[r2SCAN] tetragonal Na2CdO2 (I41/acd, #142): net magnetic moment μ = 0.00 μB/atom